bare Mo(110) surface, reaction C11H19O2* + H2 → Hthd + H* at a full inhibitor layer of 2,2,6,6-tetramethyl-3,5-heptanedione (enol) (bound by Hthd → C11H19O2* + ½ H2; 1.3 per nm²), simulation cell cross-section 1.54 nm²
functional: r2SCAN+rVV10
remark: this method missed its lab check on layers' densities and losses; a bond of the adsorbed molecule is much longer than in the gas; a higher saddle may lie on the way
activation barrier relative to the adsorbed state: 1.12 eV

a-HfO2 (6.7 OH/nm²), reaction O-H* + LaCp3 → O-La(C5H5)2* + CpH (LaCp3 = tris(cyclopentadienyl)lanthanum) at a full inhibitor layer of aniline (bound by aniline + OH* → C6H6N* + H2O; 4.2 per nm²), simulation cell cross-section 1.19 nm²
functional: rev-vdW-DF2//r2SCAN+rVV10
remark: not checked against measurements; a surface atom is drawn up, over an unknown barrier; an unconfirmed saddle; one patch of a glass that a learned potential made
E_TS relative to the separated reactants: 1.89 eV
activation barrier relative to the adsorbed state: 2.65 eV
E_TS(inhibited) − E_TS(uninhibited), each at its best site: 2.77 eV

bare W(110) surface, reaction [C3H4F3S]* + HfCl4 → Cl* + [C3H4F3S]HfCl3 at a full inhibitor layer of CF3C2H4SH (bound by CF3C2H4SH → C3H4SF3* + ½ H2; 6.1 per nm²), in-plane cell area 1.48 nm², pressure of the gas 10 Pa
functional: transition-state theory on optB88-vdW//r2SCAN+rVV10
remark: not checked against measurements; a structure isn't fully relaxed; from a constrained structure, not a true saddle; with estimated vibrations
log10(k/s⁻¹) from the adsorbed state at 250 °C: -39.3

bare TiN(100) slab, reaction [C4H6O2]H* + RuO4 → [C4H6O2]ORuO2(OH)* at a full inhibitor layer of butanoic acid (bound by nPrCOOH → C4H7O2* + ½ H2; 5.6 per nm²), in-plane cell area 1.78 nm², pressure of the gas 10 Pa
functional: transition-state theory on optB88-vdW//r2SCAN+rVV10
remark: not checked against measurements; an unconfirmed saddle; each molecule is taken to wait as the bound ion; the adsorbed precursor is ionized, so this holds only at about one per cell; the product can fall back, so it assumes a further step that takes 1 s; with estimated vibrations
base-10 logarithm of the per-site net rate in s⁻¹ at 150 °C, assuming no competing reactions: -6.4
base-10 logarithm of the per-site net rate in s⁻¹ at 250 °C, assuming no competing reactions: -4.7
base-10 logarithm of the per-site net rate in s⁻¹ at 350 °C, assuming no competing reactions: -6.0

a-WO3 with 4.1 OH/nm² (W native oxide model), reaction [C4H9O3P]H* + HfCl4 → [C4H9O3P]HfCl3* + HCl at a full inhibitor layer of butylphosphonic acid (bound by BuPO3H2 + OH* → PC4H10O3* + H2O; 1.4 per nm²), in-plane cell area 1.46 nm², pressure of the gas 10 Pa
functional: transition-state theory on HSE06-D3(BJ)//r2SCAN+rVV10
remark: not checked against measurements; an unconfirmed saddle; one patch of a glass that a learned potential made; with estimated vibrations
base-10 logarithm of the per-site net rate in s⁻¹ at 150 °C, assuming no competing reactions: 4.2
base-10 logarithm of the per-site net rate in s⁻¹ at 250 °C, assuming no competing reactions: 4.1
base-10 logarithm of the per-site net rate in s⁻¹ at 350 °C, assuming no competing reactions: 4.1

amorphous TiO2 at an OH density of 4.1 nm⁻², with the O-Ru(C5H5)(CO)2* product of RuCpEt(CO)2 + O-H* → O-Ru(C5H5)(CO)2* + C2H6, reaction Ru(C5H5)(CO)2* + H2 → RuH(C5H5)(CO)2* + H* (with that H on an atom that held the fragment), simulation cell cross-section 1.46 nm²
functional: ωB97M-V//r2SCAN+rVV10
remark: not checked against measurements; a product has no bond to the surface, and might desorb; one patch of a glass that a learned potential made; other bonds change too
ΔE, separated reactants → adsorbed products: -0.68 eV

dried a-SiO2 with strained, exposed Si sites and 1.4 free OH/nm², reaction C6H6N* + H2 → aniline + H* at a full inhibitor layer of aniline (bound by aniline → C6H6N* + H*; 1.4 per nm²), in-plane cell area 1.45 nm², pressure of the gas 10 Pa
functional: transition-state theory on optB88-vdW//r2SCAN+rVV10
remark: r2SCAN+rVV10 missed its lab check on layers' densities and losses; a higher saddle may lie on the way; a lower path may exist; one patch of a glass that a learned potential made; the slab has a lower form
activation energy for reaction out of the adsorbed state from the Arrhenius equation at 250 °C: 2.36 eV
log10(k/s⁻¹) from the adsorbed state at 250 °C: -11.9
log10 of the reverse rate constant in s⁻¹ at 250 °C: -4.0
log10 of the fraction of impinging molecules that react at 250 °C: -25.0

Cu2O(100) with 5.6 bridging OH per nm² (a model of copper's native oxide), carrying the product of O-H* + Mo(MeCp)(CO)2(NO) → O-Mo(CO)2(NO)* + MeCpH, reaction Mo(CO)2(NO)* + H2 → Mo(CO)(NO)(H2)* + CO, simulation cell cross-section 1.43 nm²
functional: rev-vdW-DF2//r2SCAN+rVV10
remark: not checked against measurements; the reference surface relaxed to a lower form; the surface rearranged as it relaxed
ΔE, separated reactants → adsorbed products: 1.16 eV
ΔE_rxn (separated reactants → separated products): 1.35 eV
by-product desorption energy: 0.19 eV